Calculated properties

With DFT-r2SCAN, we obtain for half-Heusler MnCoTe a shear elastic modulus of 56 GPa and a Young's modulus of 145 GPa. With r2SCAN+U, we obtain for In₂FeCuO₅ (space group #187) a K0 of 166 GPa. With DFT-r2SCAN, we obtain for Sn₂Ga₂O₅ (space group #60) a volume of 14 Å^3/atom. With DFT-r2SCAN, we obtain for SrNb2O5 (space group I-4m2) a volume of 12 Å^3/atom. With DFT-r2SCAN, we obtain for Cu₅Si₂S (space group #63) an enthalpy of formation of -0.1 eV per atom. Calculations on CuYCaO₃ (space group #11) with DFT-r2SCAN yield a volume of 14 Å^3/atom. Calculations on NiNdSb (space group #216) with DFT-r2SCAN yield a volume of 23 Å^3/atom. Calculations on MoLaN₃ (space group #99) with DFT-r2SCAN yield a calculated bandgap of 0.0 eV. Calculations on GaGeSb (space group #74) with r2SCAN+rVV10 yield a volume of 27 Å^3/atom. With r2SCAN+rVV10, we obtain for WSe3 (space group P63/mcm) a calculated bandgap of 0.0 eV. With r2SCAN+rVV10, we obtain for the (001) surface plane of VRhTe₂ (space group #11) a surface energy of 0.8 J m⁻². Calculations on B2 MnV (j: 1.0, double counting: fixed, bands: r2scan, kelvin: 600) with r2SCAN+DMFT at 600 K with J = 1 eV and a fixed double counting, paramagnetic yield a band gap of the paramagnetic state from DMFT of 0.0 eV, a ratio of the DMFT effective mass to the band mass of 1.35, a max. long-lived local moment mz (DMFT, PM phase) of 0.21 Bohr magnetons and a maximum root-mean-square z component of the instantaneous local moment in DMFT of 2.09 Bohr magnetons. With r2SCAN+rVV10, we obtain for the (0001) surface of Sb2Se2S (space group P-3m1) a VBM depth below vacuum of 5.4 eV. Calculations on Pd2SnRuTe6 (space group P21/c) (no spin) with r2SCAN+rVV10 yield a volume of 24 Å^3/atom. With DFT-r2SCAN, we obtain for Cu₄MgCe (space group #216) an enthalpy of formation of -0.1 eV per atom. Calculations on Zr₂AlSe₆ (space group #11) with r2SCAN+rVV10 yield a volume of 25 Å^3/atom. With r2SCAN+rVV10, we obtain for Sn₃SbAs (space group #164) a ρ of 6.63 g/cm³, an energy above the convex hull of competing phases of 38 meV/atom, a cohesive energy of 3.26 eV per atom and a DOS at the Fermi level of 0.35 per eV per atom. Calculations on ZrC₂O₆ (space group #2) with r2SCAN+rVV10 yield a net magnetic moment μ of 0.0 μB/atom. With PBEsol+DMFT at 600 K with a fixed double counting, paramagnetic, we obtain for Ga₆CrTi₁₁ (space group #189) a band gap of the paramagnetic state from DMFT of 0.0 eV, a ratio of the DMFT effective mass to the band mass of 1.49, a DMFT Sommerfeld coefficient per mole of formula units of 105.1 mJ/(mol K²), an instantaneous local moment from dynamical mean-field theory of 2.87 Bohr magnetons and a long-lived local magnetic moment (DMFT) of 1.92 Bohr magnetons. With DFT-r2SCAN, we obtain for CuCaP₄O₁₂ (space group #15) a shear elastic modulus of 19 GPa and a Young's modulus of 49 GPa. Calculations on Ti₂CuSbO₆ (space group #157) with DFT-r2SCAN yield a net magnetic moment μ of 0.0 μB/atom. With r2SCAN+U, we obtain for orthorhombic dysprosium chromite (remark: 4f moments left out) a net magnetic moment μ of 0.0 μB/atom. Calculations on Mn4Ni3As4 (space group P-43m) with DFT-r2SCAN yield a ρ of 6.84 g/cm³, an energy above the convex hull of competing phases of -11 meV/atom, a cohesive energy of 3.92 eV per atom and a DOS at the Fermi level of 0.32 per eV per atom. With DFT-r2SCAN, we obtain for FeCo4Ga3 (space group P4/mmm) an enthalpy of formation of -0.2 eV per atom.